* individual F atom on the (110) surface of W: RPBE (remark: not checked against measurements) adsorption energy relative to the free atom (negative = bound) -4.664 eV
* single Cu adatom on 1 ML pseudomorphic W/Mo(110): RPBE (remark: the same calculation in r2SCAN+rVV10 missed its lab check on metal adatoms; the added element's arrangement is assumed) adsorption energy relative to the free atom (negative = bound) -3.120 eV